Calculated properties

crystal, case, functional, remark, result
polar Pca2_1 Hf₀.₅Zr₀.₅O₂(111) slab between the (0001) faces of two ruthenium electrodes shorted together, "6 cation planes thick, ordered alloy, hcp Ru strained to fit the film, abrupt single-domain model, polarization counted from cubic fluorite, with 1 O removed for each outermost cation at its top interface, at the top electrode", LDA on r2SCAN+rVV10 geometries, the same calculation in r2SCAN+rVV10 missed its lab check; includes any change in the interface's bonding, change in electron Schottky barrier height on polarization reversal (P away from minus toward the electrode) 0.10 eV
clean Co(0001) surface, "surface Co atom (bonded to 9 Co, and to N and Si of the adsorbate; 0.2 Å above the adsorbate-free surface's top heavy atom; one of 2 alike) beside reacted SiH(NMe2)3 (split into C6H18N3Si (on Co) and H (on Co)), adsorption density 1.19 nm⁻²", RPBE ΔSCF on r2SCAN+rVV10 geometries, "its lab check passed, but had no case like this; its calibration, in a metal, may not carry over; other products may be lower; about the mean of a spin-split line", "binding energy of the Co 2p3/2 photoemission line (zero at the Fermi level, calibrated using one measured line) 778.22 eV"